Calculated properties

mBEEF gives Ti8ZnC4 (I4/m) (remark: doubtful: it includes the strain energy of another functional's geometry) a ΔHf of -0.68 eV per atom. SevenNet-0 (machine-learned potential) gives V3Nb3Ge2Si (P-62m) a ΔHf of -0.47 eV per atom. PET-OMAD-S (machine-learned potential) gives NbMo3SSe7 (#6) (remark: doubtful: it includes the strain energy of another functional's geometry) a ΔHf of -0.79 eV per atom. GGA-PBEsol predicts that Li2TaO3 (#71) has a ΔHf of -2.47 eV per atom. HSE06 gives LaLuO3 (Imma) (remark: doubtful: it includes the strain energy of another functional's geometry) a ΔHf of -3.62 eV per atom. HSE06 predicts that Sc4P2Se3 (C2/m) has a ΔHf of -1.66 eV per atom. PBEsol+D3 gives Au2HgSiS2Se2 (Fmm2) a ΔHf of -0.15 eV per atom. PET-OMat-S (machine-learned potential) predicts that Ni2BiSbAs2 (#4) has a ΔHf of -0.13 eV per atom. r2SCAN-L predicts that V2Se3 (#167) (remark: not the ground state; doubtful: it includes the strain energy of another functional's geometry) has a ΔHf of -0.70 eV per atom. BEEF-vdW predicts that MoIr5 (Cmmm) has a ΔHf of -0.20 eV per atom. WC predicts that RbLiTiF6 (#149) (remark: doubtful: it includes the strain energy of another functional's geometry) has a ΔHf of -3.26 eV per atom. PET-OMat-S (machine-learned potential) gives Pt7Pd2 (#189) a ΔHf of 0.07 eV per atom.